Calculated properties

clean Co(0001), surface Co atom (bonded to H and 9 Co, and to N of the adsorbate; 0.2 Å above the adsorbate-free surface's top heavy atom) beside the adsorbed product of the step NH3 → NH2* + H* (NH3 dissociates at a bond to H), coverage 1.19 per nm²
functional: r²SCAN+rVV10
remark: the product may have lower forms
Co-H bond distance: 1.79 angstrom
minimum Co–Co bond length: 2.46 angstrom
longest Co-Co bond distance: 2.55 angstrom
length of the Co-N bond to the adsorbed species: 2.00 angstrom